Task: estimate the DD-RSH-CAM result for In1 N4 Sc1 Y2 (Cmmm) (P = 2.5 GPa).
Answer: theoretical energy gap 1.92 eV